We ran PBEsol on Be_Si in beta-Si3N4 (charge state -2) and found that its on-site IFC of Be (softest axis) is 12.0 eV/Å², its intermediate principal on-site spring constant k_mid of beryllium is 13.2 eV/Å² and its on-site force constant of Be along the stiffest direction is 14.0 eV/Å².

When one NO molecule in amorphous organosilica (SiCOH) with a quarter of its siloxane linkages replaced by Si-CH2-Si (represented by Si32C16O48H32) is calculated with transition-state theory on PBE0-D3(BJ) on r²SCAN+rVV10 geometries (remark: not checked against measurements; the glass is a bond-switching model; the search can miss sites where the gas takes an electron or reacts; uncertain by an order of magnitude or more; a real film may be far more permeable), the 5-cell median of log₁₀ permeability at 25 °C in the dilute limit, with permeability in mol·m/(m²·s·Pa) is -23.7, the 5-cell median of log₁₀ permeability at 200 °C in the dilute limit, with permeability in mol·m/(m²·s·Pa) is -20.5 and the 5-cell median of log₁₀ permeability at 400 °C in the dilute limit, with permeability in mol·m/(m²·s·Pa) is -18.8.

When Hf0.5Zr0.5O2:Ca,W (6.25 and 6.25 cat%, respectively) in the monoclinic P21/c phase (zero external stress, random alloy modelled by one Hf14Zr14Ca2W2O64 SQS) is calculated with HSE06 (remark: not checked against measurements), the computed band gap (counting any defect levels) is 3.99 eV.

When N on O's site in amorphous Ga2O3 (at an O site originally bonded to Ga at 1.82 Å, Ga at 1.91 Å, Ga at 1.95 Å) is calculated with HISS (remark: a learned potential made the glass; not checked against measurements, and a related check on crystals missed; a single hole may be bound too weakly; one site in one model), the effective electron–electron correlation energy U is 0.51 eV.

We ran r²SCAN on a N2_i molecule in a-In-Ga-Zn-O at an In:Ga:Zn atomic ratio of 1:3:2 (defect charge 0, in molecular form as N2, without metal–nitrogen bonding) (remark: a learned potential made the glass) and found that its interatomic distance in the N–N bond is 1.095 Å, its highest harmonic LVM wavenumber of the defect in a rigid host is 2375 cm^-1 and its mean QTAIM charge of those N atoms is -0.05 e.

We ran binary-encounter-Bethe (BEB) theory on Hartree-Fock orbitals with an ωB97M-V threshold on gaseous SiMe3(O2CH) (name: (formato)trimethylsilane) (remark: not checked against measurements) and found that its total cross section for ionization by electron impact at 12 eV is 0.162 Å², its total cross section for ionization by electron impact at 15 eV is 1.06 Å², its total cross section for ionization by electron impact at 20 eV is 4.32 Å², its total cross section for ionization by electron impact at 30 eV is 9.58 Å², its total cross section for ionization by electron impact at 50 eV is 14.3 Å² and its total cross section for ionization by electron impact at 70 eV is 15.5 Å².

We ran RPBE ΔSCF on r²SCAN+rVV10 geometries on a Xe atom (no bond to the surface) of reacted XeF2 (split into Xe (with no bond to the surface) and 2 × F (on Al)) on bare (110) face of NiAl (1.08 nm⁻² coverage) (remark: not checked against measurements; other products may be lower; the hole is probably overscreened in this small cell) and found that its Xe 3d5/2 BE shift from Xe with 2 bonded F neighbors in XeF2 vapor (WF of the adsorbate-free surface added) is -4.44 eV.

We ran transition-state theory on optB88-vdW//r²SCAN+rVV10 on HfCl4 adsorbed on a full inhibitor layer of isopropanol (bound by iPrOH → C3H7O* + ½ H2; 4.0 per nm²), less one molecule per cell, on bare W(110) surface (1.48 nm² surface unit cell, gas-phase pressure of 10 Pa) (remark: not checked against measurements; with estimated vibrations) and found that its base-10 logarithm of the equilibrium fractional coverage of the intact adsorbate at 250 °C, without reactions is -9.0.

When the gas-phase dissociative electron attachment e⁻ + 1,3-C4H6 → CH2CHCCH2 + H⁻ (parent molecule: 1,3-butadiene) is calculated with r²SCAN-D4//ωB97X-D3(BJ) (remark: not checked against measurements), the 0 K thermochemical threshold energy is 3.26 eV.

We ran r²SCAN+rVV10 on rescaled rev-vdW-DF2 geometries on substitutional F on the Si site 0.6 Å below the Ni-terminated δ-Ni2Si(100) surface (cell edges b₀ < a₀ < c₀, F sits off the site in the optimized structure) (remark: the same calculation in rev-vdW-DF2 missed its lab check on pure metals) and found that its energy of segregation from the corresponding site 3.5 Å deep to this site (negative if favorable) is -2.23 eV.

When dissociative ionization of gaseous SiF2I into SiF2 + I⁺ + 2 e⁻ by electron impact is calculated with r²SCAN-D4//ωB97X-D3(BJ) (remark: not checked against measurements), the 0 K thermochemical threshold energy is 11.91 eV.

We ran PBEsol on HSE06 geometries on Mn on Hf's site in monoclinic HfO2 (space group P21/c) (charge 0, spin 3/2, about C1 symmetry, nucleus: Mn with 6 O at 1.84 to 2.16 Å, part of the defect and with the most spin) (remark: not checked against measurements; the sign means little, as η is near 1) and found that its ⁵⁵Mn quadrupole coupling constant CQ is 13.9 MHz.

When gaseous NiF3 (name: nickel trifluoride) is calculated with B2GP-PLYP-D3(BJ)//ωB97X-D3(BJ) (remark: not checked against measurements), the E(neutral) − E(anion) at the anion's equilibrium geometry is 5.62 eV.

When the reaction O-H* + SiH3(NSi2H6) → O-SiH2(NSi2H6)* + H2 on amorphous SiO2 with 4.1 OH per nm² (1.45 nm² cell, gas at 10 Pa) is calculated with transition-state theory on rev-vdW-DF2//r²SCAN+rVV10 (remark: this method missed its lab check on sticking probabilities; one patch of a glass that a learned potential made; the slab has a lower form; with estimated vibrations), the base-10 logarithm of the unimolecular rate constant from the adsorbed state in s⁻¹ at 250 °C is -1.4.

When the reaction Si-O + HCl → Si-Cl + H-O of one molecule with one Si-O bond in amorphous SiO2 with one OH group to six Si (modelled as Si36O75H6) (at one 1.64 Å bond picked for a low transition state, with the attacked Si bonded to 4 O, and the leaving O to 2 Si at an angle of 125° to the bond, before the molecule comes) is calculated with r²SCAN+rVV10 (remark: the glass is a bond-switching model), the Bader atomic charge Q of the attacked silicon centre is 3.26 e and the QTAIM charge of the leaving O atom is -1.63 e.

We ran r²SCAN + dilute-defect thermodynamics on Rh2Si (space group Pnma) (0.2 at.% excess Rh) (remark: this method missed its lab check on diffusion in compounds; a lower path may exist) and found that its Q_eff for Si vacancy-mediated diffusion, ∥ b, 300 °C (E_f + Em) is 3.41 eV, its total effective activation energy Qb for diffusion parallel to the b axis by the Rh antisite/vacancy defect pair at 300 °C, sum of formation and migration terms is 2.87 eV and its effective activation energy for divacancy-mediated diffusion along the b axis at 300 °C (formation + migration) is 3.34 eV.

We ran transition-state theory on rev-vdW-DF2//r²SCAN+rVV10 on the reaction [CHO2]* + HfCp(NMe2)3 → NMe2* + [CHO2]Hf(C5H5)(NMe2)2* (HfCp(NMe2)3 = (cyclopentadienyl)tris(dimethylamido)hafnium) at a full inhibitor layer of HCOOH (bound by HCOOH → CHO2* + ½ H2; 7.6 per nm²), less one molecule per cell, on bare Ru(0001) surface (1.57 nm² surface unit cell, gas-phase pressure of 10 Pa) (remark: not checked against measurements; with estimated vibrations) and found that its log10 of the site-normalized net reaction rate in s⁻¹ at 150 °C, with competing channels neglected is -25.2, its log10 of the site-normalized net reaction rate in s⁻¹ at 250 °C, with competing channels neglected is -21.7 and its log10 of the site-normalized net reaction rate in s⁻¹ at 350 °C, with competing channels neglected is -19.3.

When Al(CH3CH(CH2)CH3)Cl(ads) → Al(CH3CH(CH2)CH3)(ads) + Cl(ads) on γ-TiAl(110) (Al termination) is calculated with r²SCAN+rVV10//rev-vdW-DF2 (remark: the same calculation in rev-vdW-DF2 missed its lab check; the slab's lower magnetic state isn't used), the forward activation barrier from the adsorbed reactant is 0.19 eV.

We ran ωB97M-V//r²SCAN+rVV10 on Hf(NMe2)4 adsorbed on diamond(100)-(2×1), with one H on each dimer atom (not dissociated, surface concentration 0.99E14 cm-2) (remark: not checked against measurements) and found that its adsorption energy (negative if bound) is -0.87 eV.

We ran r²SCAN on a Zn atom (bonded to 4 O at 1.91 to 2.05 Å) in amorphous In-Ga-Zn oxide (In:Ga:Zn = 5:1:6) (defect-free, quenched sample 3) (remark: such values missed their lab check; a learned potential made the glass) and found that its C_Q(⁶⁷Zn) is -19.6 MHz and its ηQ is 0.50.

When HCl adsorbed on a free monolayer of WSe2 (coverage 0.66 per nm², intact) is calculated with RPA@PBEsol//r²SCAN+rVV10 (remark: not checked against measurements), the adsorption energy (negative if bound) is -0.10 eV.

When N_i in Ta (space group Im-3m, #229) (at the global minimum of its migration energy profile) is calculated with RPBE (remark: the same calculation in PBEsol missed its lab check), the relaxation volume ΔV_rel is 6.5 Å³.

When the reaction Si-O + H2O → Si-OH + H-O of one molecule with one Si-O bond in CaMgSi2O6 (amorphous) (at one 1.59 Å bond picked as typical, with the attacked Si bonded to 4 O, and the leaving O to 1 Si and 2 Ca at angles of 129° and 130° to the bond, in the product) is calculated with r²SCAN+rVV10 (remark: a learned potential made the glass; other bonds change too; the attacked bond doesn't fully break), the Bader atomic charge Q of the attacked silicon centre is 3.25 e, the QTAIM charge of the leaving O atom is -1.47 e, the partial charge (Bader) on the molecule's O is -1.48 e and the QTAIM charge of the transferred H atom is 0.63 e.

When Ag_Ga in hexagonal GaN (q = -2, n_def = 1 × 10²⁰ cm⁻³, no scattering by free carriers) is calculated with r²SCAN + T-matrix and Boltzmann transport (remark: this method missed its lab check on dopants that give free carriers; the defect's scattering is probably a little low), the average phonon-defect scattering rate at 1 THz due to force-constant changes only is 0.14 ns⁻¹, the average phonon-defect scattering rate at 1.5 THz due to force-constant changes only is 0.86 ns⁻¹, the average phonon-defect scattering rate at 2 THz due to force-constant changes only is 5.8 ns⁻¹, the average phonon-defect scattering rate at 3 THz due to force-constant changes only is 99 ns⁻¹, the average phonon-defect scattering rate at 4 THz due to force-constant changes only is 66 ns⁻¹ and the average phonon-defect scattering rate at 6 THz due to force-constant changes only is 77 ns⁻¹.

We ran optB86b-vdW on an antiparallel bilayer of SnS2 sliding from AbC AcB to AbC BaC stacking (under a vertical pressure of 4 GPa, sites lettered from the bottom, anions in capitals) (remark: not checked against measurements) and found that its cell parameter a (kept at the isolated-layer value) is 3.669 Å, its electrostatic potential step change (top − bottom, in vacuum) is -116.3 mV, its switchable vertical polarization in 2D (half the absolute difference in areal dipole density between the two states) is 0.515 pC/m, its monolayer (1L) 2D stiffness C11 is 73.3 N/m and its monolayer (1L) 2D stiffness C12 is 17.4 N/m.

We ran rev-vdW-DF2 on a parallel-aligned van der Waals bilayer of MoSi2N4 with an AbBcBbA bottom layer and a BcCaCcB top layer (stacking order: bottom → top, anions: uppercase) (remark: not checked against measurements) and found that its electrostatic potential step Δφ across the slab (vacuum above minus below) is 135.9 mV, its rigid-layer shear mode frequency is 17.5 cm^-1, its ω_LBM (rigid layers) is 32.4 cm^-1 and its V_top − V_bottom (mean electrostatic potential at each layer's atoms) is 132.3 mV.

When a struck O lattice atom in Si2N2O (single 13.1 eV recoil event, 200-atom sinoite supercell with a > b > c at 0 K, struck atom 2-fold coordinated by Si, momentum along [0.31 -1 -0.4], at 80° to the direction of a bonded atom, initial line of flight passing 0.8 Å from the N atom 4.1 Å ahead) is calculated with RPBE on r²SCAN geometries (remark: not checked against measurements), the excess potential energy ΔE_pot over the pristine lattice at the trajectory's highest-energy snapshot is 9.89 eV.

When cyclo[CH2CH2CH2CH2CH2]* → cyclo[CH2CH2CH2CH2CH]* + H* on N/Ti-terminated TiN(100) is calculated with r²SCAN+rVV10//rev-vdW-DF2 (remark: not checked against measurements), the surface reaction energy ΔE, each adsorbate in its own cell is 0.76 eV.

When an O atom (bonded to 1 In, 1 Ga and 1 Zn; to 2 In, 1 Ga and 1 Zn without the defect; 3.53 Å from the defect) at an O vacancy holding two H (charge 0; as two H on metals; the missing O was bonded to 2 In and 1 Zn; nearest metals In at 2.1 Å, In at 2.5 Å, Zn at 2.5 Å, Zn at 2.6 Å and Zn at 3.7 Å) in low-density amorphous InGaZnO4 (4.75 g/cm³) is calculated with r²SCAN (remark: not checked against measurements; a learned potential made the glass; with the core hole its sign may differ), the initial-state ΔBE(O 1s) vs. the O mean in the defect-free film is -0.06 eV and the initial-state O 1s core-level binding energy shift relative to the same atom in the defect-free structure is -0.09 eV.

When COS adsorbed on the clean C54 TiSi2(001) surface (not dissociated, surface concentration 0.64E14 cm-2) is calculated with optB88-vdW (remark: partly dissociated, with a bond stretched by over 18%; the thin slab distorts; the surface is metastable, as it has a lower form), the shortest O-Ti bond length between adsorbate and surface is 2.00 Å.

When Ge–Si bond cleavage in Ge(SiH3)2F-SiH3 (a cluster model of SiGe) by HF in aqueous solution (associative pathway, 3 additional explicit waters, etchant concentration 1 mol/L) is calculated with LC-ωPBE-D3(BJ)/SMD//B3LYP-D4 (remark: this method missed its lab check), the reactant-complex free energy at 25 °C, referenced to the free reactants is 25.3 kJ/mol, the G_rel of the intermediate (adduct, 25 °C, separated reactants as reference) is 39.2 kJ/mol, the relative Gibbs energy of TS2 (Ge-Si cleavage and H transfer, 25 °C, separated reactants = 0) is 167.8 kJ/mol and the G(product complex) − G(separated reactants) at 25 °C is 9.8 kJ/mol.

When the product complex of the gas-phase protolysis Mo(N(CH3)2)4 + HCl → Mo(N(CH3)2)3Cl + HN(CH3)2 (in the singlet electronic state) is calculated with PBE0-D3(BJ)//ωB97X-D3(BJ) (remark: not checked against measurements), the relative enthalpy ΔH at 298 K (isolated reactants taken as zero) is -108.7 kJ/mol.